DFT results

B19 MoPt (100) surface, 11.3 Å thick
functional: GGA-PBE
DOS near E_F (about ±0.2 eV): 0.974 states/eV per atom

Ni2SeS (space group #187)
functional: LDA
DOS near E_F (about ±0.2 eV): 0.664 states/eV per atom
average band velocity magnitude at E_F: 3.607 10⁵ m/s

HfWO4 (101) surface (space group #123), 8.6 Å thick
functional: GGA-PBE
DOS near E_F (about ±0.2 eV): 0.553 states/eV per atom

bcc indium metal (001) surface, 7.4 Å thick
functional: LDA+SOC
remark: doubtful
DOS near E_F (about ±0.2 eV): 0.357 states/eV per atom

rhombohedral elemental antimony
functional: GGA-PBE
remark: doubtful
DOS near E_F (about ±0.2 eV): 0.087 states/eV per atom

Bi2Pd (space group I4/mmm), (100) surface, 6.7 Å film
functional: GGA-PBE
DOS near E_F (about ±0.2 eV): 0.551 states/eV per atom

rock-salt lanthanum monoantimonide (001) surface (space group #225), 9.8 Å thick
functional: GGA-PBE
remark: doubtful
DOS near E_F (about ±0.2 eV): 0.082 states/eV per atom

modified-fluorite ruthenium oxide (001) surface, 4.8 Å thick
functional: GGA-PBEsol
DOS near E_F (about ±0.2 eV): 0.586 states/eV per atom

B31 nickel monosilicide (001) surface, 5.5 Å thick
functional: GGA-PBEsol
DOS near E_F (about ±0.2 eV): 0.588 states/eV per atom

TiNiAl4 (010) surface (space group #38), 3.9 Å thick
functional: GGA-PBEsol
DOS near E_F (about ±0.2 eV): 0.607 states/eV per atom

Hf2TiCN2 (11-20) surface (space group #156), 6.3 Å thick
functional: GGA-PBEsol
remark: doubtful
DOS near E_F (about ±0.2 eV): 0.516 states/eV per atom

copper diselenide (010) surface (space group #58), 15.3 Å thick
functional: GGA-PBE
DOS near E_F (about ±0.2 eV): 0.524 states/eV per atom

NiAgAl2 (space group R-3m), (11-20) surface, 7.0 Å film
functional: GGA-PBEsol
DOS near E_F (about ±0.2 eV): 0.618 states/eV per atom

θ-Al2Cu
functional: r²SCAN+D3(BJ)
DOS near E_F (about ±0.2 eV): 0.320 states/eV per atom

PdSn4 (001) surface (space group #68), 6.5 Å thick
functional: GGA-PBE
remark: doubtful
DOS near E_F (about ±0.2 eV): 0.525 states/eV per atom

Fe2AsCl (space group P4mm), sheet, 3 layers
functional: LDA
DOS near E_F (about ±0.2 eV): 0.451 states/eV per atom
spin polarization near the Fermi level: 41.41 %
largest local spin magnetic moment μ_spin: 2.510 μ_B

Ag2Ni3Sn2 (space group Cm)
functional: GGA-PBEsol
DOS near E_F (about ±0.2 eV): 0.618 states/eV per atom

BiSbTe4 (010) surface (space group #12), 6.9 Å thick
functional: GGA-PBEsol
DOS near E_F (about ±0.2 eV): 0.571 states/eV per atom

elemental silicon-II (001) surface, 22.4 Å thick
functional: revPBE
DOS near E_F (about ±0.2 eV): 0.371 states/eV per atom

SnHfGe2 (11-20) surface (space group #160), 8.7 Å thick
functional: r²SCAN
remark: doubtful: the cells may differ in a second way, such as a distortion that only some of them made, so their differences needn't come from the stated change
DOS near E_F (about ±0.2 eV): 0.532 states/eV per atom

Ge3Si2C (space group Imm2), (100) surface, 9.1 Å film
functional: LDA
remark: doubtful: the average over energy may be far from the value at the Fermi level itself, and can even change the other way
DOS near E_F (about ±0.2 eV): 0.163 states/eV per atom

RuIrO4 (100) surface (space group #113), 6.7 Å thick
functional: LDA
DOS near E_F (about ±0.2 eV): 0.780 states/eV per atom

MnP-type palladium monosilicide (010) surface (space group #62), 10.4 Å thick
functional: GGA-PBEsol
DOS near E_F (about ±0.2 eV): 0.339 states/eV per atom

zirconium(IV) telluride (space group #164)
functional: LDA
DOS near E_F (about ±0.2 eV): 0.341 states/eV per atom
average band velocity magnitude at E_F: 5.466 10⁵ m/s

FeNi4 (100) surface (space group #12), 10.8 Å thick
functional: optB88-vdW
DOS near E_F (about ±0.2 eV): 1.337 states/eV per atom
spin polarization near the Fermi level: -75.34 %
largest local spin magnetic moment μ_spin: 2.841 μ_B

NaMoO2 (space group R-3m), (11-20) surface, 8.5 Å film
functional: r²SCAN
DOS near E_F (about ±0.2 eV): 0.327 states/eV per atom

L12 Zr3Al (111) surface, 7.6 Å thick
functional: GGA-PBE
DOS near E_F (about ±0.2 eV): 1.813 states/eV per atom

η-AuSn4 (space group #68)
functional: LDA
DOS near E_F (about ±0.2 eV): 0.475 states/eV per atom

niobium disulphide (space group #166)
functional: LDA
DOS near E_F (about ±0.2 eV): 0.565 states/eV per atom
average band velocity magnitude at E_F: 4.579 10⁵ m/s

Pt2GeSi (100) surface (space group #51), 7.5 Å thick
functional: LDA
DOS near E_F (about ±0.2 eV): 0.305 states/eV per atom

In2PAs (space group R-3m), (11-20) surface, 7.8 Å film
functional: MS2
remark: doubtful: the k-mesh, or the interpolation on it, may be too coarse
DOS near E_F (about ±0.2 eV): 0.393 states/eV per atom

BaPtSb (11-20) surface (space group #187), 6.8 Å thick
functional: GGA-PBEsol
DOS near E_F (about ±0.2 eV): 0.952 states/eV per atom